Calculations on TaNbN2 [P3m1] with PET-OMat-S (machine-learned potential) yield a min. optical phonon freq. at Γ (imag. as negative) of 77.78 1/cm. With PBEsol0, we obtain for Al4Se3S [P3m1] a calculated minimum vertical band gap of 3.688 eV. Calculations on trigonal HfSnSe4 [P3m1, trigonal] (1.5 GPa) with PET-OMat-S+D3(BJ) (machine-learned potential) yield a V/N of 24.3 Å³ per atom. With GFN1-xTB (tight binding), we obtain for trigonal Ge5Si2C [P3m1, trigonal] (-3% uniaxial strain parallel to [11-20]) a V/N of 21.5 Å³ per atom. With SevenNet-l3i5+D3(BJ) (machine-learned potential), we obtain for rhombohedral magnesium iodide [R-3m, rhombohedral] (-2.4% (0001) biaxial strain) a min. optical phonon freq. at Γ (imag. as negative) of 58.45 1/cm. With SevenNet-l3i5+D3(BJ) (machine-learned potential), we obtain for ZnSiO3 [Imm2] (+1.2% uniaxial strain along [100]) an E_strain of 1.425 meV atom⁻¹ and a uniaxial stress σ (positive in tension) of 4.273 GPa. With DFT (PBEsol), we obtain for NiAs-type nickel(II) telluride [P6_3/mmc, hexagonal] a min. optical phonon freq. at Γ (imag. as negative) of 99.72 1/cm. With DFT-LDA, we obtain for monoclinic RuCoNi2Si8 [P2/m, monoclinic] a smallest first-neighbour distance of silicon of 2.262 angstrom and a longest Si–neighbour distance in the first coordination sphere of 2.898 angstrom.